## Ba₂SbTaO₆ (R3̄, no. 148), external pressure of 6 GPa
rev-vdW-DF2 results
computed band gap: 1.6 eV

## Ca2Au2Ga3Al (Cm), at 2 GPa
GGA-PBEsol results
volume: 19 Å³ per atom

## Ag₂Sn₂SiGeSe₈ (C2, no. 5), -2% biaxial strain parallel to (010)
r²SCAN results
volume: 29 Å³ per atom

## rubidium bromide (R3m, no. 160)
r²SCAN results
hole mass (harmonic mean over directions): 1.645 m_e

## ZrMo₂CrN₄ (P3m1, no. 156)
r²SCAN results
net magnetic moment: 0.3 μB per atom

## Zr₃O (P6₃22, no. 182), (112̄0) plane strained biaxially by +3%, remaining dimensions unchanged
PET-MAD-S 1.6 (machine-learned potential) results
energy relative to the unstrained cell: 27.65 meV/atom
mean in-plane stress, positive in tension: 7.770 GPa

## VTaMoMn (P4₂/mmc, no. 131)
GGA-PBEsol results
volume: 14 Å³ per atom

## BaSrNH (Cm, no. 8), -2% biaxial strain parallel to (010)
GGA-PBEsol results
computed band gap: 1.8 eV